Computed values

Task: estimate the rev-vdW-DF2 result for Ti2W2SeTe7 (P3m1, #156).
Answer: density 7.764 g/cm³, mean distance to the nearest neighbour 2.729 Å, lattice constant a 3.575 Å, lattice constant c 27.73 Å and mean distance from the Ti site to its 6 nearest neighbours 2.762 Å

Task: estimate the r2SCAN result for TiHf3O8 (P-4m2, #115).
Answer: density 9.226 g/cm³, mean distance to the nearest neighbour 2.013 Å, lattice constant a 3.521 Å, lattice constant c 10.33 Å and mean distance from the Ti site to its 4 nearest neighbours 1.979 Å